Computed values

| crystal | system | theory | remark | initial-state In 1s core-level binding energy shift relative to the In average in the defect-free film [eV] | ΔEB(In 1s, initial state) with respect to the same site in the defect-free cell [eV] |
|---|---|---|---|---|---|
| underdense amorphous InGaZnO₄ of density 5.53 g/cm³ | In atom (bonded to 5 O; 3.64 Å from the defect) at interstitial H (charge +1; as a hydroxyl; nearest metals Ga at 2.3 Å, Zn at 2.6 Å, Zn at 2.9 Å, Zn at 3.6 Å and Zn at 3.6 Å) | r²SCAN | not checked against measurements; a learned potential made the glass; includes a lasting rearrangement of the glass; without the cell's charged background, about 0.2 eV higher per unit of positive charge; with the core hole its sign may differ | -0.19 | -0.05 |